First-principles data

r²SCAN gives ScPt<sub>5</sub>Ge [P4/mmm] a G of 86 GPa and a Young's modulus of 227 GPa.
HSE gives Ca<sub>2</sub>Y<sub>2</sub>HfSi<sub>3</sub>O<sub>13</sub> [P-1] a calculated energy band gap of 6.91 eV.
PBEsol against the same mixture relaxed again predicts that BaTi<sub>4</sub>O<sub>3</sub>N<sub>3</sub> [I4/mmm] (compare: mixture) has a PBEsol energy relative to the mixture of competing phases of 67 meV per atom.
HSE gives Cr<sub>2</sub>Zr<sub>2</sub>TiO<sub>12</sub> [P-1] a calculated direct gap E<sub>g</sub>^dir of 3.55 eV.
r²SCAN gives the (100) surface of Ti3WC3N [Pm-3m] a surface energy per unit area of 1.53 J/m².
In the lab, PbO2 (P42/mnm) shows a density of 9.38 g/cm³ (298 K) and a cohesive energy of 970.7 kJ/mol (298.15 K, atomisation enthalpy at 298 K). r2SCAN+rVV10 gives rutile plumbic oxide a density of 9.49 g/cm3, an E<sub>hull</sub> (compound itself excluded from the hull) of -54 meV per atom, an atomization energy per atom of 3.96 eV atom⁻¹ and an electronic DOS g(E<sub>F</sub>) of 0.04 per eV per atom.
r²SCAN predicts that Ta<sub>3</sub>C<sub>2</sub>As<sub>2</sub> [R-3m] has a ΔH<sub>f</sub> of -0.40 eV atom⁻¹.
r²SCAN gives HfPd<sub>2</sub>Pt<sub>6</sub> [P6<sub>3</sub>/mcm] a total magnetic moment per atom of 0.00 μB per atom.
r²SCAN predicts that K<sub>2</sub>Sn(AsO<sub>4</sub>)<sub>2</sub> [P-3] has a G of 24 GPa and a Young's modulus of 62 GPa.
the study of doping limits (r2SCAN+rVV10, against HSE06's band edges) gives wurtzite gallium(III) antimonide [P6<sub>3</sub>mc] a p-type dopability limit above the valence band edge of -0.99 eV and an n-type doping limit below the conduction band minimum of -0.16 eV.
r²SCAN predicts that Y<sub>2</sub>MgPdO<sub>6</sub> [P2<sub>1</sub>/c] has a density of 5.90 g/cm3, an E<sub>hull</sub> (compound itself excluded from the hull) of 10 meV per atom and an atomization energy per atom of 5.84 eV atom⁻¹.
HSE gives CaTbGaTe4 [Pnma] (remark: 4f levels left out) a calculated direct gap E<sub>g</sub>^dir of 1.67 eV and a calculated band gap including spin-orbit coupling of 1.40 eV.